DFT results

| compound | symmetry | case | theory | remark | result |
|---|---|---|---|---|---|
| monoclinic BaSrMg₂Zn₂P₄ | P2₁/m | - | r2SCAN+rVV10 | - | shear modulus 45 GPa; tensile modulus 108 GPa |
| Be2SnP2Se | I-4m2 | - | DFT-r2SCAN | - | D_calc 4.01 g/cm^3; decomposition energy (negative if stable) 25 meV per atom; cohesive energy 3.85 eV atom⁻¹ |
| MgZnTiGeN4 | I-4 | (103) surface | DFT-r2SCAN | may be polar | surface energy σ 2.3 J/m² |
| orthorhombic ScTi₂N₃ | Immm | (103)-oriented surface | DFT-r2SCAN | - | surface energy σ 1.4 J/m² |